c-Si, substitutional Mn impurity, charge 0, spin 3/2, about C3v symmetry, nucleus: Si with 3 Si at 2.33 to 2.36 Å and 1 Mn at 2.48 Å, 2.48 Å from the atom with the most spin, mean of 3 alike by DD-PBE0 on HSE06 geometries (remark: may be spin-contaminated) -> local spin population from Voronoi analysis -0.161 electrons